First-principles data

Within GGA-PBE, Hf3Co3GeSi2 (P-62m, hexagonal) (in the Ti3Co3GeSi2 lattice) is found to have a density of states within about 0.2 eV of the Fermi level of 0.598 states/eV per atom.
Within LAK, WTi3Si4 (Pmm2, orthorhombic) (external pressure of 8 GPa) is found to have a density of states within about 0.2 eV of the Fermi level of 0.403 states/eV per atom.
La2CdSiO6 (P4/mmm, tetragonal) was studied in GGA-PBE (remark: doubtful), where its density of states within about 0.2 eV of the Fermi level equals 0.077 states/eV per atom.
TiVSi2 (Pmmm, orthorhombic) was studied in GGA-PBEsol, where its density of states within about 0.2 eV of the Fermi level equals 0.691 states/eV per atom.
Ge2Mo3C3Sn2 (P3m1, trigonal) was studied in WC, where its density of states within about 0.2 eV of the Fermi level equals 0.529 states/eV per atom.
Within GGA-PBEsol, TiNiSi2 (P4/mmm, tetragonal) is found to have a density of states within about 0.2 eV of the Fermi level of 0.477 states/eV per atom.
MnFePtNi5 (P4/mmm, tetragonal) ((100) plane strained biaxially by -3%) was studied in GGA-PBEsol, where its density of states within about 0.2 eV of the Fermi level equals 0.856 states/eV per atom, its spin polarisation near the Fermi level equals -26.97 %, its largest spin moment on one atom equals 3.206 μB, its energy relative to the unstrained cell equals 20.96 meV/atom and its mean in-plane stress, positive in tension equals -10.15 GPa.
Within GGA-PBEsol, zirconium monosilicide (Pnma, orthorhombic) (in the TiSi lattice) is found to have a density of states within about 0.2 eV of the Fermi level of 0.213 states/eV per atom.
Within GGA-PBEsol, MgIn (Pm-3m, cubic) is found to have a density of states within about 0.2 eV of the Fermi level of 0.407 states/eV per atom and a mean Fermi velocity of 14.51 10⁵ m/s.
CaF2-type nickel disilicide ((001) plane strained biaxially by +2%) was studied in GGA-PBE, where its density of states within about 0.2 eV of the Fermi level equals 0.292 states/eV per atom and its mean Fermi velocity equals 6.734 10⁵ m/s.
Within GGA-PBEsol, an isolated sheet of Hf2TaS2Se4 (biaxial in-plane strain ε = +0.75%) is found to have a density of states within about 0.2 eV of the Fermi level of 0.315 states/eV per atom, an energy relative to the unstrained cell of 1.198 meV/atom and a mean in-plane stress, positive in tension of 0.702 N/m.
LaAu2Si2 (I4/mmm, tetragonal) ((001) plane strained biaxially by -1.5%) was studied in MS2, where its density of states within about 0.2 eV of the Fermi level equals 0.249 states/eV per atom.
Within GGA-PBE, AgCuAl2 (R3m, rhombohedral) ((11-20) plane strained biaxially by -1%) is found to have a density of states within about 0.2 eV of the Fermi level of 0.300 states/eV per atom, an energy relative to the unstrained cell of 1.771 meV/atom and a mean in-plane stress, positive in tension of -1.734 GPa.
Within GGA-PBEsol, C54 titanium digermanide (under biaxial strain of -2.25% in the (001) plane, other dimensions fixed) is found to have a density of states within about 0.2 eV of the Fermi level of 0.360 states/eV per atom, an energy relative to the unstrained cell of 16.35 meV/atom and a mean in-plane stress, positive in tension of -7.295 GPa.
Ti2CdN2 (P4mm) was studied in RPBE, where its density of states within about 0.2 eV of the Fermi level equals 0.542 states/eV per atom.
Within GGA-PBE, La2AuZn (P4/mmm, tetragonal) is found to have a density of states within about 0.2 eV of the Fermi level of 0.941 states/eV per atom and a mean Fermi velocity of 3.344 10⁵ m/s.
TaW2Mo2C5 (P3m1, trigonal) (external pressure of 6 GPa) was studied in r2SCAN meta-GGA, where its density of states within about 0.2 eV of the Fermi level equals 0.257 states/eV per atom.
Y2AgO4 (I4/mmm, tetragonal) was studied in PBE+U (remark: doubtful), where its density of states within about 0.2 eV of the Fermi level equals 0.074 states/eV per atom.
Within revPBE, Bi2RuAlO6 (P4/mmm, tetragonal) is found to have a density of states within about 0.2 eV of the Fermi level of 0.307 states/eV per atom, a spin polarisation near the Fermi level of -26.18 % and a largest spin moment on one atom of 0.821 μB.
Ni4SiGe3 (Pm) (at 6 GPa) was studied in r2SCAN meta-GGA, where its density of states within about 0.2 eV of the Fermi level equals 0.262 states/eV per atom.
Within DFT-LDA, TaPtS4 (P2/m, monoclinic) is found to have a density of states within about 0.2 eV of the Fermi level of 0.566 states/eV per atom.
Within GGA-PBE, Hf2NbTi2C5 (R3m, rhombohedral) is found to have a density of states within about 0.2 eV of the Fermi level of 0.233 states/eV per atom.
ruthenium diboride (Pmmn, orthorhombic) ([001] axis strained uniaxially by +1%) was studied in r2SCAN meta-GGA, where its density of states within about 0.2 eV of the Fermi level equals 0.195 states/eV per atom, its energy relative to the unstrained cell equals 1.862 meV/atom and its uniaxial stress, positive in tension equals 6.469 GPa.
HfCoPtSi2 (Cmme, orthorhombic) (in the HfCoNiSi2 lattice) was studied in GGA-PBEsol, where its density of states within about 0.2 eV of the Fermi level equals 0.442 states/eV per atom.